monoclinic Y2AlSi2 (yttrium aluminum silicide) (No. 12), Y_Al⁰ defect, biaxially strained by +1.5% in the (001) plane, supercell of 35 atoms, pure-element chemical potentials by DFT-PBEsol => E_f 0.70 eV
rock salt InP (110) surface (No. 225), 5.8 Å thick layer by revPBE => surface formation energy 0.63 J m⁻² [observed: InP (F-43m): surface energy = 0.86 J/m² (single crystal, (110) face, indentation bend fracture)]
monoclinic W-Mo compound W2Mo (No. 12) by SevenNet-l3i5 (machine-learned potential) => E_form -0.03 eV atom⁻¹
tetragonal Zn2SSe (No. 115), V_Se⁰ defect, biaxially strained by +3% in the (001) plane, supercell of 32 atoms, pure-element chemical potentials by PET-OMat-S (machine-learned potential) => E_f 3.54 eV
rhombohedral WSiC2 (No. 160), B_Si defect, sublattice concentration 1/7 by DFT (LDA) (remark: doubtful: it includes the strain energy of another functional's geometry) => substitution energy E_sub 1.22 eV
monoclinic CaSb2 (calcium antimonide) (No. 11), (010) face, 6.4 Å thick layer by DFT-PBE => E_vac − EF 3.98 eV
tetragonal ThRh2Si2 (thorium rhodium silicide) (No. 139), (100) face, 6.1 Å thick layer by r²SCAN+SOC => calculated VBM–CBM gap 0.00 eV
orthorhombic Ba3P4 (barium phosphide) (No. 43), (010) face, 4.6 Å thick layer by HSE06@PBE => calculated Eg^dir 1.784 eV